Calculated properties

- Ge3Si7 [I-4m2]: PBEsol ΔH_f 0.01 eV/atom